Computed values

PBEsol run on Fe₂Pt₅Ni₅ (C2/m), neutral missing Pt atom (VPt) (next to 2 Fe, 7 Ni and 3 Pt), calculated in a cell of 36 atoms finished: D(E) averaged from about 0.4 eV below to about 0.4 eV above EF = 1.224 states/eV per atom, spin polarisation in the vicinity of the Fermi level = -32.83 %, total spin moment ms of the cell = 31.86 μ_B, highest spin moment of any atom = 3.022 μ_B
r2SCAN run on TaMn₄Cr (Amm2) (remark: doubtful) finished: D(E) averaged from about 0.4 eV below to about 0.4 eV above EF = 0.616 states/eV per atom, spin polarisation in the vicinity of the Fermi level = -15.17 %, highest spin moment of any atom = 3.713 μ_B, mixing energy relative to TaCr₅ and TaMn₅ in the Cmmm structure = -86.81 meV/atom
PBEsol run on Y₄Pd₃Ge (Pmm2), neutral missing Pd atom (VPd) (site 2 of 3), calculated in a cell of 32 atoms finished: D(E) averaged from about 0.4 eV below to about 0.4 eV above EF = 0.731 states/eV per atom
r2SCAN-L run on SrMg2Rh (R3m), neutral Rh-on-Mg antisite (site 2 of 2), 32-atom cell finished: D(E) averaged from about 0.4 eV below to about 0.4 eV above EF = 0.579 states/eV per atom